First-principles data

FeB4 [P63/mmc], (10-10) surface, 9.9 Å film by BEEF-vdW (remark: doubtful) → workfunction 5.43 eV
F<sub>4</sub>FeMg [#15], Cl<sub>F</sub> (next to 1 Fe and 2 Mg), 1 in every 16 substituted by M05-2X → calculated gap between the highest occupied and lowest unoccupied levels 8.270 eV, total magnetization of the cell 16 μ_B, highest spin magnetic moment among all atomic sites 3.776 μ_B
Bi<sub>2</sub>Ca<sub>2</sub>SSr<sub>2</sub> [#139], (100) face, 12.9-Å-thick slab by HSE12 → calculated E<sub>g</sub> 0.44 eV
Mn2Rh3Ge [Cmmm], (010) surface, 6.4 Å film by r²SCAN → density of states N(E) averaged over approximately E<sub>F</sub> ± 0.2 eV 0.541 states/eV per atom, near-E<sub>F</sub> spin polarization 14.81 %, highest spin magnetic moment among all atomic sites 4.258 μ_B
BiGaO<sub>8</sub>V<sub>2</sub> [#2] by PET-MAD-S 1.6+D3(BJ) (machine-learned potential) → volume per atom 11.4 Å³/atom
AgVF6 [C2/m], (100) surface, 7.8 Å film by MS1 → E<sub>vac</sub> − E<sub>VBM</sub> 7.60 eV
Al<sub>3</sub>HfPd<sub>4</sub> [#166], Nb<sub>Hf</sub>, 1 in every 4 substituted by HSE06 → density of states N(E) averaged over approximately E<sub>F</sub> ± 0.4 eV 0.364 states/eV per atom
Sr3Zn3Al [P-1] by rev-vdW-DF2 → density of states N(E) averaged over approximately E<sub>F</sub> ± 0.4 eV 0.711 states/eV per atom
PtRh<sub>4</sub>Ru<sub>5</sub> [#6], O<sub>i</sub><sup>×</sup>, calculated in a cell of 40 atoms by PBEsol → density of states N(E) averaged over approximately E<sub>F</sub> ± 0.4 eV 1.158 states/eV per atom
HfSi3O8 [Immm] by PBEsol → volume per atom 9.0 Å³/atom
Fr<sub>2</sub>I<sub>5</sub>Tl<sub>3</sub> [#12] by r²SCAN (remark: doubtful) → hole effective mass (harmonic mean over directions) 0.960 mₑ
IrO<sub>4</sub>W [#65], (010) face, 6.7-Å-thick slab by PBEsol → surface energy γ 1.21 J/m^2
Cs<sub>3</sub>HoSe<sub>6</sub>Y<sub>2</sub> [#12] by PET-OMat-S+D3(BJ) (machine-learned potential) → arithmetic mean of the Voigt and Reuss shear moduli 23.05 GPa, Hill Young's modulus E<sub>H</sub> 57.50 GPa, frequency of the highest optical mode at Γ in the computed cell 195.4 1/cm, excess enthalpy over a mechanical mixture of R-3m HoCsSe<sub>2</sub> and R-3m YCsSe<sub>2</sub> -0.011 meV per atom, Poisson's ratio from the Hill-averaged bulk and shear moduli 0.247, longitudinal sound velocity v<sub>l</sub> (polycrystalline) 3.592 km/s
Co<sub>7</sub>Ni<sub>3</sub>Pd<sub>4</sub> [#156], Pt<sub>Pd</sub> (site 4 of 4), doped with 25% platinum by r²SCAN → density of states N(E) averaged over approximately E<sub>F</sub> ± 0.4 eV 0.895 states/eV per atom, near-E<sub>F</sub> spin polarization -62.06 %, total magnetization of the cell 16.25 μ_B, highest spin magnetic moment among all atomic sites 2.059 μ_B
alpha-cristobalite BeF<sub>2</sub> [#92], (001) face, 6.6-Å-thick slab by HSE06 → surface energy γ 0.72 J/m^2
AgAuGa<sub>2</sub>Se<sub>4</sub> [#82], Cd<sub>Ga</sub> (site 1 of 2), 1 in every 10 substituted by LDA → calculated gap between the highest occupied and lowest unoccupied levels 0.000 eV
ScAgGe [P-6m2] by optPBE-vdW (remark: doubtful: it includes the strain energy of another functional's geometry) → ΔH<sub>f</sub> -0.44 eV per atom
NbSnSe4 [C2/m], sheet, 2 layers by optB88-vdW → density of states N(E) averaged over approximately E<sub>F</sub> ± 0.2 eV 0.447 states/eV per atom
TaMoReS6, neutral Mo-on-S antisite (next to 1 Re and 2 Ta) in a sheet, 27-atom cell by r2SCAN+rVV10 (remark: doubtful) → electron affinity (EA) 4.81 eV
Al<sub>2</sub>GaNiRh<sub>2</sub>Ti<sub>3</sub> [#38] by HSE06 → density of states N(E) averaged over approximately E<sub>F</sub> ± 0.4 eV 0.213 states/eV per atom
AlGaNiY [#36] by HSE06 → volume per atom 17.4 Å³/atom
As<sub>3</sub>Ga<sub>8</sub>P<sub>3</sub>Sb<sub>2</sub> [#38], V<sub>Ga</sub><sup>×</sup> (next to 4 As), calculated in a cell of 32 atoms by MS1 → calculated largest energy gap near the Fermi level 0.635 eV, calculated gap between the highest occupied and lowest unoccupied levels 0.000 eV
InGa5P2As4 [Pm] by PET-OMat-S (machine-learned potential) → ΔH<sub>f</sub> -0.32 eV per atom
CaInVF6 [P312], neutral Xe interstitial, 27-atom cell by PBEsol → largest host-atom relaxation distance 1.210 angstrom